Simulation summary

Task: estimate the r2SCAN result for triclinic Ta<sub>7</sub>Nb<sub>8</sub>SnC<sub>16</sub> (space group #2) (treated as non-magnetic).
Answer: calculated density 10.64 g/cm^3, cohesive energy E<sub>c</sub> 7.75 eV atom⁻¹ and DOS at the Fermi level 0.317 per eV per atom